DFT results

crystal & symmetry & theory & Vickers hardness (empirical estimate) [GPa] & longitudinal speed of sound in a polycrystal [km/s] & transverse speed of sound in a polycrystal [km/s] & elastic Debye temperature [K] & experiment \\
\hline
Ge & - & rev-vdW-DF2 & 6.222 & 4.728 & 2.873 & 326.9 & Knoop hardness = 800 kgf/mm², or 7.85 GPa (diamond, 298 K), longitudinal speed of sound = 5.18 km/s (293 K), transverse speed of sound = 3.18 km/s (298 K, quasi-isotropic), Debye temperature = 360 K (approximate value) \\
Ga1 Sb1 & - & PBEsol & 4.606 & 4.052 & 2.340 & 253.1 & microindentation hardness = 469 kgf/mm² (zinc blende, 20 g load, PMT-3 microhardness tester), longitudinal speed of sound = 4.3 km/s, transverse speed of sound = 2.52 km/s, Debye temperature = 265 K (bulk value) \\
Ga1 P1 & - & PET-OMat-S (machine-learned potential) & 7.489 & 5.938 & 3.518 & 421.4 & Knoop hardness = 945 kgf/mm² (sphalerite, 25 g load), longitudinal speed of sound = 6.32 km/s (298 K), transverse speed of sound = 3.75 km/s, Debye temperature = 460 K (zincblende, 300 K) \\
AlN & F-43m & PET-OMat-S (machine-learned potential) & 18.93 & 10.58 & 6.268 & 939.1 & AlN (P63mc): transverse speed of sound = 6.27 km/s (ceramic, density 3.23 g/cm3), Debye temperature = 1150 K (298 K); AlN (hexagonal, P63mc): microindentation hardness = 12 GPa; AlN (wurtzite, P63mc): longitudinal speed of sound = 10127 m/s, or 10.127 km/s \\
zincblende Sn$_{0.5}$Ge$_{0.5}$ & - & GFN1-xTB (tight binding) & 3.369 & 4.106 & 1.993 & 218.8 & - \\
ordered In$_{0.75}$Ga$_{0.25}$Sb & P$\bar{4}$3m, no. 215 & PBE & 3.025 & 3.481 & 1.932 & 196.1 & - \\
zinc-blende InSb & F-43m & PBEsol & 3.122 & 3.520 & 1.910 & 194.6 & Vickers hardness = 220 kgf/mm², or 2.16 GPa (sphalerite, square pyramid, H50), longitudinal speed of sound = 3.4 km/s, transverse speed of sound = 1.91 km/s (293 K), Debye temperature = 208 K (zincblende, from elastic constants, referred to 0 K) \\
As1 Ga1 & - & PET-OMat-S (machine-learned potential) & 5.789 & 4.674 & 2.758 & 316.2 & microindentation hardness = 721 kgf/mm², longitudinal speed of sound = 5.24 km/s, transverse speed of sound = 3.35 km/s (300 K), Debye temperature = 360 K (zinc blende, calorimetric) \\
ordered GaAs$_{0.75}$P$_{0.25}$ & P$\bar{4}$3m, no. 215 & GFN1-xTB (tight binding) & 4.809 & 4.685 & 2.602 & 300.9 & - \\
SnGe7 & P-43m & PET-OMAD-S (machine-learned potential) & 5.094 & 4.400 & 2.505 & 286.6 & - \\
gray tin (Sn) & - & GFN1-xTB (tight binding) & 2.585 & 3.771 & 1.729 & 178.3 & Debye temperature = 210 K (gray, calorimetric, low-temperature limit); Sn (I41/amd): longitudinal speed of sound = 3.43 km/s, transverse speed of sound = 1.67 km/s (298 K); Sn (body-centred tetragonal, I41/amd): Vickers hardness = 5.2 kgf/mm² \\
C3 Ge5 & P$\bar{4}$3m, no. 215 & GFN1-xTB (tight binding) & 10.14 & 6.231 & 3.522 & 469.7 & - \\
SC16 AlAs & - & PET-OMAD-S (machine-learned potential) & 5.780 & 5.404 & 3.081 & 369.6 & AlAs (F-43m): longitudinal speed of sound = 5.7 km/s (approximate, derived from GaAs/AlAs superlattice line frequencies with elastic model, along growth axis, Raman folded acoustic phonons); AlAs (cubic, F-43m): Debye temperature = 417 K (300 K); AlAs (sphalerite, F-43m): microindentation hardness = 5 GPa (50 g load) \\
B1 In3 P4 & P$\bar{4}$3m, no. 215 & PET-OMat-S (machine-learned potential) & 5.961 & 5.276 & 2.947 & 349.2 & - \\
Ga4As3N & P-43m & CHGNet 0.3.0 (machine-learned potential) & 1.532 & 3.244 & 1.393 & 171.1 & - \\
SnSi7 & P-43m & LDA & 8.251 & 7.200 & 4.207 & 501.9 & - \\
Si & - & vdW-DF2 & 9.207 & 8.483 & 5.322 & 625.9 & Vickers hardness = 11.7 GPa (175 g load), longitudinal speed of sound = 8.4 km/s (298 K), transverse speed of sound = 5.39 km/s (single crystal), Debye temperature = 650 K (diamond, 0 K) \\